We ran WC on a nanosheet of Sc2SeTe2 (+2.4% uniaxial strain in its plane, at right angles to a shortest lattice vector) (remark: doubtful) and found that its conduction-band effective mass is 0.51 m_e.
We ran PBE+D3(BJ) on PtSnS4 [#10] and found that its conduction-band effective mass is 0.48 m_e.
When LuGa2AlO6 [Cm] is calculated with revPBE, the conduction-band effective mass is 0.33 m_e.
We ran PBEsol on LuYAl2O6 [P4/mmm] and found that its conduction-band effective mass is 0.45 m_e.
When Pt3Cs2S2Se2 [#42] (-1% biaxial strain in the (001) plane) is calculated with PBEsol (remark: doubtful), the conduction-band effective mass is 0.95 m_e.
When Mg2GeSiO6 [R3] is calculated with AM05, the conduction-band effective mass is 0.41 m_e.
We ran PBE on In2GaAlO6 [R3] (+2% uniaxial strain along [0001]) and found that its conduction-band effective mass is 0.21 m_e.
We ran PBEsol on AlSc2YN4 [#8] (+1.5% biaxial strain in the (100) plane) (remark: doubtful: the gap is so narrow that the bands may be inverted) and found that its conduction-band effective mass is 0.26 m_e.
When Sn3PbO4 [#8] (at 2 GPa) is calculated with GLLB-SC, the conduction-band effective mass is 0.30 m_e.
When TiAl2SrO6 [#123] is calculated with PBEsol, the conduction-band effective mass is 0.89 m_e.
We ran LDA on Ga3ScO6 [#146] and found that its conduction-band effective mass is 0.32 m_e.
When Ta2HfMgO8 [#5] is calculated with PBEsol (remark: doubtful), the conduction-band effective mass is 1.25 m_e.
When AlB7N8 [#8] (at 4 GPa) is calculated with PBE+D3(BJ) (remark: doubtful), the conduction-band effective mass is 0.82 m_e.
We ran PBE+D3(BJ) on Ga3InSe4 [#156] and found that its conduction-band effective mass is 0.09 m_e.
We ran PBE on AlB3N4 [#156] (+2% biaxial strain in the (11-20) plane, other dimensions held) and found that its conduction-band effective mass is 0.81 m_e.
When ScInN2 [Cm] is calculated with RPBE, the conduction-band effective mass is 0.23 m_e.
When InGaN2 [P3m1] (+3.6% shear strain between [0001] and [1-100]) is calculated with PW91, the conduction-band effective mass is 0.06 m_e.
We ran AM05 on SiGe3C4 [P-43m] and found that its conduction-band effective mass is 0.38 m_e.
We ran GLLB-SC on cubic SnCsBr3 (+1% biaxial strain in the (110) plane) (remark: doubtful: the result may have an error that comes from the set-up or the analysis) and found that its conduction-band effective mass is 0.18 m_e.
We ran mBJ on LaPbAlTiO6 [P42/mmc] (remark: doubtful: the result may have an error that comes from the set-up or the analysis) and found that its conduction-band effective mass is 2.34 m_e.
When Al3PAs2 [Imm2] (on the lattice of Ga3PAs2) is calculated with revPBE (remark: doubtful), the conduction-band effective mass is 0.32 m_e.
We ran PW91 on InSc2Y3N6 [#10] (-1.5% uniaxial strain along [100]) and found that its conduction-band effective mass is 0.27 m_e.
We ran rev-vdW-DF2 on YScNb2O8 [P2] and found that its conduction-band effective mass is 2.15 m_e.
When Ti2BiKO6 [#123] (at 5 GPa) is calculated with PBEsol (remark: doubtful), the conduction-band effective mass is 0.67 m_e.